Simulation summary

At the HISS+SOC level, Re3Si4 [I4/mmm, #139] (pressure: 8 GPa) shows a volume of 12.4 Å^3/atom.
According to r2SCAN+D4, RbKCu2O2 [Amm2, #38] has a ΔE_mix vs. Cmcm KCuO and Cmcm RbCuO of 6.720 meV atom⁻¹.
At the rSCAN level, VMnAl2 [F-43m, #216] shows a hole effective mass (harmonic mean over directions) of 0.537 m_0.
At the rev-vdW-DF2 level, AsSeCl [P6_3mc, #186] shows an incompressibility of 29 GPa.
According to DFT-r2SCAN, In4AlAs4Sb [R3m, #160] has an E_f of -0.36 eV per atom.
At the DFT-PBEsol level, SrMg3La2 [P4/mmm, #123] shows a lowest zone-center optical phonon frequency (negative if imaginary) of 70.23 cm⁻¹, a phonon-limited basal-plane resistivity at 300 K of 71.93 μΩ·cm, a ρc (phonon-limited, 300 K) of 77.26 μΩ·cm, a dimensionless electron–phonon coupling λel-ph of 0.486 and a mean free path of electrons at 300 K of 3.325 nm.
According to DFT-PBEsol, Al2PSb [R-3m] has a volume of 19.3 Å^3/atom.
According to HISS, Ag3Al5 [Amm2, #38] has a calculated band gap Eg of 0.00 eV.